Q: What does transition-state theory on optB88-vdW//r²SCAN+rVV10 give for the reaction MoF6 → MoF4* + F* + F* at a full inhibitor layer of trimethoxy(propyl)silane (bound by Si(nPr)(OMe)3 → SiC5H13O2* + CH2O* + ½ H2; 2.0 per nm²) on bare Mo(110) (1.54 nm² cell, gas at 10 Pa) (remark: not checked against measurements; from a constrained structure, not a true saddle; the adsorbed precursor is ionized, so this holds only at about one per cell; the inhibitors move aside, over an unknown barrier; the rate leaves out the wait in a deeper state, so may be far too fast; the top may be a constrained point on the way into the layer; with estimated vibrations)?
A: The log10 of the first-order rate constant for reaction of the adsorbed species, in s⁻¹, at 400 °C is 9.5.

Q: What does transition-state theory on optB88-vdW//r²SCAN+rVV10 give for the reaction O-H* + Ru(tmm)(CO)3 → O-Ru(CO)3(tmm·H)* (Ru(tmm)(CO)3 = tricarbonyl(trimethylenemethane)ruthenium) at a full inhibitor layer of 3-hexyne (bound by hexyne + H* → C6H11*; 2.8 per nm²), less one molecule per cell, on Co native oxide surface model: wurtzite CoO(0001), 5.7 OH/nm², all bridging (1.40 nm² supercell, gas pressure 10 Pa) (remark: not checked against measurements; this method nearly closes the oxide's gap; with estimated vibrations)?
A: The log10 of the first-order rate constant for reaction of the adsorbed species, in s⁻¹, at 250 °C is 1.0.

Task: estimate the r²SCAN+rVV10 result for the reaction MoO2Cl2 → MoOCl2* + O* on Co(0001), with a full layer of H in fcc hollows (0.84 nm² cell) (remark: not checked against measurements).
Answer: adsorbed-product state energy with respect to the isolated reactants 1.74 eV

Task: estimate the transition-state theory on rev-vdW-DF2//r²SCAN+rVV10 result for the reaction MoCl5 → MoCl4* + Cl* at a full inhibitor layer of acetylacetone (enol) (bound by Hacac + OH* → C5H7O2* + H2O; 3.3 per nm²) on amorphous HfO2 with 6.7 OH per nm² (1.19 nm² cell, gas at 10 Pa) (remark: not checked against measurements; an electron may have moved between the precursor and the surface; from a constrained structure, not a true saddle; one patch of a glass that a learned potential made; the adsorbed precursor is ionized, so this holds only at about one per cell; the top may be a constrained point on the way into the layer; the top of the way in, as none of the reaction's own was located; with estimated vibrations).
Answer: log10 of the first-order rate constant for reaction of the adsorbed species, in s⁻¹, at 400 °C -7.0

Task: estimate the transition-state theory on rev-vdW-DF2//r²SCAN+rVV10 result for RuO4 adsorbed on a full inhibitor layer of butyl(dimethylamino)dimethylsilane (bound by SiMe2(nBu)(NMe2) → SiC8H20N* + ½ H2; 1.3 per nm²) on bare Cu(111) (1.48 nm² cell) (remark: not checked against measurements; with estimated vibrations).
Answer: Arrhenius E$_a$ for molecular desorption at 250 °C 2.99 eV, log10 of the molecular desorption rate constant in s⁻¹ at 150 °C -18.7, log10 of the molecular desorption rate constant in s⁻¹ at 250 °C -11.8 and log10 of the molecular desorption rate constant in s⁻¹ at 350 °C -7.2

Task: estimate the HSE06-D3(BJ)//r²SCAN+rVV10 result for the reaction Mo(cht)(CO)3 → Mo(cht)(CO)2* + CO (Mo(cht)(CO)3 = tricarbonyl(cycloheptatriene)molybdenum) on hydroxylated m-ZrO$_2$($\bar{1}$11) with 4.5 bridging OH/nm² (in-plane cell area 1.33 nm²) (remark: not checked against measurements).
Answer: adsorbed-product state energy with respect to the isolated reactants -0.63 eV, energy of the separated products relative to the separated reactants -0.42 eV and desorption energy of the gaseous by-product 0.21 eV

Q: What does transition-state theory on optB88-vdW//r²SCAN+rVV10 give for MoO2Cl2 adsorbed on a full inhibitor layer of methanesulfonic acid (bound by MeSO3H → CH3SO3* + ½ H2; 5.6 per nm²) on bare TiN(100) (1.78 nm² cell) (remark: not checked against measurements; its electronic state is in doubt; with estimated vibrations)?
A: The log10 of the molecular desorption rate constant in s⁻¹ at 250 °C is 12.9.

Task: estimate the transition-state theory on r²SCAN+rVV10 result for the reaction O-H* + HfCp(NMe2)3 → O-Hf(C5H5)(NMe2)2* + HNMe2 (HfCp(NMe2)3 = (cyclopentadienyl)tris(dimethylamido)hafnium) on hydroxylated rutile SnO2(110), with 4.7 terminal OH and 4.7 bridging OH per nm² (1.29 nm² cell, gas at 10 Pa) (remark: this method missed its lab check on sticking probabilities; an upper limit; no saddle was found; sensitive to the slab's thickness).
Answer: log10 of the reaction probability per impingement at T = 250 °C 0.0

Q: What does transition-state theory on r²SCAN+rVV10 give for the reaction O-H* + Ti(NMe2)4 → O-Ti(NMe2)3* + HNMe2 (Ti(NMe2)4 = tetrakis(dimethylamido)titanium) on native-oxide model for ruthenium consisting of a disordered RuO$_2$ layer on Ru(0001) with 3.8 OH per square nanometre (1.57 nm² supercell, gas pressure 10 Pa) (remark: not checked against measurements; its electronic state is in doubt; one patch of a glass that a learned potential made)?
A: The Arrhenius activation energy for product desorption into the gas phase at 250 °C is 1.03 eV, the base-10 logarithm of the Arrhenius A factor for release of the gaseous product from the surface, in s⁻¹, at 250 °C is 19.1 and the log10 of the rate coefficient for desorption of the gaseous product in s⁻¹ at 250 °C is 9.1.

Q: What does transition-state theory on optB88-vdW//r²SCAN+rVV10 give for the reaction Si-H* + HfCp(NMe2)3 → Si-NMe2* + HfH(C5H5)(NMe2)2 (HfCp(NMe2)3 = (cyclopentadienyl)tris(dimethylamido)hafnium) on H-terminated Si$_{0.5}$Ge$_{0.5}$(100)-(2×1) (one H per dimer atom) (1.22 nm² supercell, gas pressure 10 Pa) (remark: r2SCAN+rVV10 missed its lab check on sticking probabilities; one random arrangement of the alloy; with estimated vibrations)?
A: The log10 of the net rate per site in s⁻¹ at 150 °C, ignoring competing reactions is -4.4, the log10 of the net rate per site in s⁻¹ at 250 °C, ignoring competing reactions is -4.0, the log10 of the net rate per site in s⁻¹ at 350 °C, ignoring competing reactions is -3.8 and the log10 of the net rate per site in s⁻¹ at 450 °C, ignoring competing reactions is -3.6.

Task: estimate the transition-state theory on HSE06-D3(BJ)//r²SCAN+rVV10 (no better than guessing on published processes) result for the initial uptake of HfCl4 with no inhibitor on Ge(100)-(2×1) surface with two H per dimer (one on each atom) versus an amorphous SiO$_2$ surface with 4.1 OH sites per nm² (under 10 Pa of precursor) (remark: r2SCAN+rVV10 missed its lab check on sticking probabilities; first steps on ideal surfaces, not a film's selectivity; one patch of a glass that a learned potential made; the slab has a lower form; this approach missed its lab check on selectivity).
Answer: decadic logarithm of the rate of uptake on H-terminated Ge normalised to that on SiO$_2$ (350 °C) -9.3

Task: estimate the transition-state theory on r²SCAN+rVV10 result for the reaction O-H* + HfCp(NMe2)3 → O-Hf(C5H5)(NMe2)2* + HNMe2 (HfCp(NMe2)3 = (cyclopentadienyl)tris(dimethylamido)hafnium) at a full inhibitor layer of (dimethylamino)dimethyl(octyl)silane (bound by SiMe2(nOct)(NMe2) + H* → SiC10H23* + C2H7N; 2.8 per nm²) on a-SiO$_2$ with an OH site density of 4.1 sites/nm² (1.45 nm² supercell, gas pressure 10 Pa) (remark: not checked against measurements; from a constrained structure, not a true saddle; one patch of a glass that a learned potential made; the slab has a lower form; with estimated vibrations).
Answer: log10 of the forward prefactor in s⁻¹ at 250 °C, with the adsorbed state as the initial state 10.2 and log10 of the first-order rate constant for reaction of the adsorbed species, in s⁻¹, at 250 °C -36.5

Task: estimate the r²SCAN+rVV10 result for the reaction O-H* + Ru(EtCp)2 → O-Ru(EtCp)* + EtCpH (Ru(EtCp)2 = bis(ethylcyclopentadienyl)ruthenium) at a full inhibitor layer of (dimethylamino)trimethylsilane (bound by SiMe3(NMe2) + H* → SiC3H9* + C2H7N; 2.8 per nm²), less one molecule per cell, on hydroxylated wurtzite ZnO(0001), with 5.6 bridging OH per nm² (1.44 nm² cell) (remark: an unconfirmed saddle; the polar slab has an unscreened field).
Answer: H–C distance of the forming or breaking bond in the activated complex 1.28 Å, Ru–O distance of the forming or breaking bond in the activated complex 1.99 Å, O–H distance of the forming or breaking bond in the activated complex 1.36 Å, shortest reacting Ru–C distance at the TS (of 5) 2.18 Å and longest reacting Ru–C distance at the TS (of 5) 3.19 Å

Task: estimate the transition-state theory on HSE06-D3(BJ)//r²SCAN+rVV10 result for the reaction Ru(C5H5)Et(CO)* + H2 → Ru(C5H5)Et(CO)(H2) (which leaves the surface, with the co-reactant's H-H bond parted) on AlN(0001), with NH2 on three in four of the top Al atoms and NH3 on the rest, carrying the product of RuCpEt(CO)2 → Ru(C5H5)Et(CO)* + CO (1.00 nm² supercell, gas pressure 10 Pa) (remark: not checked against measurements; the polar slab has an unscreened field; the precursor's own reaction is doubtful).
Answer: log10 of the net rate per site in s⁻¹ at 150 °C, ignoring competing reactions -2.3, log10 of the net rate per site in s⁻¹ at 250 °C, ignoring competing reactions -0.9, log10 of the net rate per site in s⁻¹ at 350 °C, ignoring competing reactions 0.1 and log10 of the net rate per site in s⁻¹ at 450 °C, ignoring competing reactions 0.8

Q: What does transition-state theory on r²SCAN+rVV10 give for the reaction SnCl4 → SnCl3* + Cl* on H/Si(100)-(2×1) at one H per dimer atom (1.18 nm² supercell, gas pressure 10 Pa) (remark: this method missed its lab check on sticking probabilities; an approximate top, which may be no true saddle; the product can fall back, so it assumes a further step that takes 1 s; with estimated vibrations)?
A: The log10 of the net rate per site in s⁻¹ at 150 °C, ignoring competing reactions is -11.7, the log10 of the net rate per site in s⁻¹ at 250 °C, ignoring competing reactions is -9.3, the log10 of the net rate per site in s⁻¹ at 350 °C, ignoring competing reactions is -7.7 and the log10 of the net rate per site in s⁻¹ at 450 °C, ignoring competing reactions is -7.2.

Task: estimate the transition-state theory on r²SCAN+rVV10 result for the reaction MoCl5 → MoCl5* (between the inhibitors) at a full inhibitor layer of CF3C2H4SH (bound by CF3C2H4SH → C3H4SF3* + ½ H2; 6.1 per nm²), less one molecule per cell, on clean W(110) surface (1.48 nm² supercell, gas pressure 10 Pa) (remark: not checked against measurements; from a constrained structure, not a true saddle; the inhibitors move aside, over an unknown barrier; the reference layer relaxed to a lower form; the top may be a constrained point on the way into the layer; with estimated vibrations).
Answer: log10 of the net rate per site in s⁻¹ at 250 °C, ignoring competing reactions -8.2, log10 of the net rate per site in s⁻¹ at 400 °C, ignoring competing reactions -6.6 and log10 of the net rate per site in s⁻¹ at 550 °C, ignoring competing reactions -5.6

Q: What does transition-state theory on rev-vdW-DF2//r²SCAN+rVV10 give for the reaction [C6H7N]* + Ru(tmm)(CO)3 → [C6H7N]Ru(tmm)(CO)2* + CO (Ru(tmm)(CO)3 = tricarbonyl(trimethylenemethane)ruthenium) at a full inhibitor layer of aniline (bound by aniline → aniline*; 1.8 per nm²) on clean Pt(111) surface (1.67 nm² supercell, gas pressure 10 Pa) (remark: not checked against measurements; a spectator ligand has slipped on or left its metal; an unconfirmed saddle; with estimated vibrations)?
A: The k$_B$ T² d ln k/dT for the reaction from the adsorbed state at 250 °C is 0.51 eV, the log10 of the first-order rate constant for reaction of the adsorbed species, in s⁻¹, at 250 °C is 6.9 and the log10(forward TOF / s⁻¹) at 250 °C, without the back reaction is -2.2.

Task: estimate the r²SCAN+rVV10 result for the reaction [C6H5O]* + Hf(NMe2)4 → NMe2* + [C6H5O]Hf(NMe2)3* (Hf(NMe2)4 = tetrakis(dimethylamido)hafnium) at a full inhibitor layer of phenol (bound by phenol → C6H5O* + ½ H2; 2.5 per nm²), less one molecule per cell, on clean Ru(0001) surface (in-plane cell area 1.57 nm²) (remark: not checked against measurements).
Answer: adsorbed-product state energy with respect to the isolated reactants -2.25 eV

Q: What does HSE06-D3(BJ)//r²SCAN+rVV10 give for the reaction Mo(CO)2(NO)* + H2 → Mo(CO)(NO)(H2)* + CO on Cu2O(100) with 5.6 bridging OH per nm² (a model of copper's native oxide), carrying the product of O-H* + Mo(MeCp)(CO)2(NO) → O-Mo(CO)2(NO)* + MeCpH (in-plane cell area 1.43 nm²) (remark: not checked against measurements; the reference surface relaxed to a lower form; the surface rearranged as it relaxed)?
A: The adsorbed-product state energy with respect to the isolated reactants is 1.08 eV, the energy of the separated products relative to the separated reactants is 1.35 eV and the desorption energy of the gaseous by-product is 0.27 eV.

Task: estimate the transition-state theory on r²SCAN+rVV10 result for H2 adsorbed on a-TiO$_2$:OH (4.1 per nm²) with O-Ru(dmpd)* from the O-H* + Ru(dmpd)2 → O-Ru(dmpd)* + Hdmpd step (in-plane cell area 1.46 nm²) (remark: not checked against measurements; one patch of a glass that a learned potential made; the precursor's own reaction is doubtful).
Answer: Arrhenius E$_a$ for molecular desorption at 250 °C 0.37 eV, log₁₀ of the Arrhenius prefactor for desorption of the intact molecule, in s⁻¹, at 250 °C 15.3, log10 of the molecular desorption rate constant in s⁻¹ at 150 °C 10.9, log10 of the molecular desorption rate constant in s⁻¹ at 250 °C 11.8, log10 of the molecular desorption rate constant in s⁻¹ at 350 °C 12.3 and log10 of the molecular desorption rate constant in s⁻¹ at 450 °C 12.7

Q: What does transition-state theory on HSE06-D3(BJ)//r²SCAN+rVV10 give for the reaction Ge-H* + MoOCl4 → Ge-Cl* + MoHOCl3 on H/Ge(100)-(2×1) at one H per dimer atom (1.28 nm² supercell, gas pressure 10 Pa) (remark: r2SCAN+rVV10 missed its lab check on sticking probabilities; an electron probably moves on adsorption; its electronic state is in doubt)?
A: The log10 of the net rate per site in s⁻¹ at 150 °C, ignoring competing reactions is 1.4, the log10 of the net rate per site in s⁻¹ at 250 °C, ignoring competing reactions is 1.8, the log10 of the net rate per site in s⁻¹ at 350 °C, ignoring competing reactions is 1.5 and the log10 of the net rate per site in s⁻¹ at 450 °C, ignoring competing reactions is 1.3.

Task: estimate the optB88-vdW//r²SCAN+rVV10 result for HfCl4 adsorbed on a full inhibitor layer of (dimethylamino)trimethylsilane (bound by SiMe3(NMe2) → SiC5H14N* + ½ H2; 2.0 per nm²), less one molecule per cell, on bare tetragonal W$_2$N(001) in the β-Mo$_2$N structure (in-plane cell area 1.46 nm²) (remark: not checked against measurements; its electronic state is in doubt; the slab has a lower form).
Answer: E$_{ads}$ of the molecule (negative = bound) -3.14 eV

Q: What does rev-vdW-DF2//r²SCAN+rVV10 give for the reaction O-H* + Ru(EtCp)2 → O-Ru(EtCp)* + EtCpH (Ru(EtCp)2 = bis(ethylcyclopentadienyl)ruthenium) at a full inhibitor layer of (dimethylamino)trimethylsilane (bound by SiMe3(NMe2) + H* → SiC3H9* + C2H7N; 2.7 per nm²), less one molecule per cell, on amorphous MoO$_3$ with 4.1 OH/nm² (model of the native oxide on Mo) (in-plane cell area 1.46 nm²) (remark: not checked against measurements; a lower path may exist; from a constrained structure, not a true saddle; one patch of a glass that a learned potential made)?
A: The E$_{TS}$ relative to the separated reactants is 1.33 eV, the E$_{TS}$ − E$_{IS}$, with the adsorbed state as initial state (IS) is 2.40 eV and the inhibitor-induced shift in transition-state energy (inhibited minus uninhibited surface, each at its best site) is 1.31 eV.

Task: estimate the transition-state theory on r²SCAN+rVV10 result for the reaction Hf(NMe2)4 → Hf(NMe2)3* + NMe2* (Hf(NMe2)4 = tetrakis(dimethylamido)hafnium) at a full inhibitor layer of (dimethylamino)trimethylsilane (bound by SiMe3(NMe2) → SiC5H14N* + ½ H2; 2.0 per nm²) on clean Rh(111) surface (0.99 nm² supercell, gas pressure 10 Pa) (remark: not checked against measurements; a surface atom is drawn up, over an unknown barrier; from a constrained structure, not a true saddle; r2SCAN+rVV10's magnetism here may be an artefact; the final products' energy is unknown; with estimated vibrations).
Answer: log10 of the net rate per site in s⁻¹ at 150 °C, ignoring competing reactions -40.4, log10 of the net rate per site in s⁻¹ at 250 °C, ignoring competing reactions -34.0 and log10 of the net rate per site in s⁻¹ at 350 °C, ignoring competing reactions -29.6